| crystal | case | theory | d_min(Co-Si) [Å] | net atomic charge of the Co solute from Bader analysis [e] | grain boundary expansion relative to the clean boundary, measured along the boundary normal [Å] |
|---|---|---|---|---|---|
| Co on the Ti sublattice at the (101) twin in C54 TiSi2 | 2.49 solute atoms nm⁻², cell setting with a shortest and c longest | r²SCAN | 2.37 | -0.24 | -0.05 |